Computed values

DD-RSH-CAM with spin-orbit coupling gives CaNb2O4 [Pbcn] a theoretical band gap of 2.4 eV.
r2SCAN predicts that the Rb₂Ta₂MoTeO₁₂(201̄) surface [C2] has a surface energy of 0.9 J/m².
r2SCAN predicts that Y₂Ge₅ [Pmmn] has a bulk elastic modulus of 80 GPa.
r2SCAN gives a Heᵢ center in tialite (Al₂TiO₅) a He binding energy (one added atom) of -0.60 eV, an effective volume of one added helium atom of 1.3 Å^3 and a difference in total cell magnetic moment (with minus without one interstitial He atom) of 0.00 μ_B.
r2SCAN predicts that Dy₂Au₂Sn [P4₂/mnm] has a modulus of elasticity in shear of 38 GPa and a modulus of elasticity in tension of 99 GPa.
r2SCAN gives the Nb₉O(112̄0) surface [P3̄m1] a surface energy of 2.0 J/m².
HSE06 predicts that Lu₂O₂Se [P3̄m1] has a theoretical minimum direct band gap of 3.14 eV and a theoretical fundamental gap including spin–orbit effects of 2.89 eV.
r2SCAN predicts that Ti17Ta3PtAu11C16 [P3m1] has a net spin moment of 0.0 Bohr magnetons per atom.